Simulation summary

With r²SCAN, we obtain for F adatom on fcc Ir(110), one per surface cell (slab cell with in-plane area A = 125 Å^2) a mean Ir-F bond length between added atoms and the substrate of 1.93 Å.